DFT results

Compound & Case & Method & Remark & Result \\
\hline
unsupported (001) nanosheet comprising 6 cationic layers of orthorhombic Pca21-HfO$_{2}$ & [001] polar axis, NH groups replacing oxygen one for one, 1 per 26 Å² on each face, face polarity from the unrelaxed cut & HSE06 on r²SCAN+rVV10 geometries & not checked against measurements; the film left that phase as it relaxed, and what it became depends on the search; sensitive to the arrangement of H & vacuum level at the polarization's positive face minus that at its negative face 0.00 eV \\
unsupported (101) nanosheet comprising 8 cationic layers of orthorhombic Pca21-Hf$_{0.5}$Zr$_{0.5}$O$_{2}$ & c as the polar axis, Hf layers alternating with Zr layers, each surface carrying 4 adsorbed H$_{2}$O per 37 Å² & r²SCAN+rVV10 & not checked against measurements; it may have no barrier to the lower form; some molecules are loosely bound and turn easily; sensitive to the arrangement of H; only metastable & vacuum level at the polarization's positive face minus that at its negative face -2.24 eV; change in ionisation energy from the bare film (from the bulk band edge, mean of both faces) -1.13 eV \\
unsupported (101) nanosheet comprising 8 cationic layers of orthorhombic Pca21-ZrO$_{2}$ & without surface passivation, polar axis along [001] & LDA on r²SCAN+rVV10 geometries & not checked against measurements; it may have no barrier to the lower form; only metastable & vacuum level at the polarization's positive face minus that at its negative face -1.53 eV \\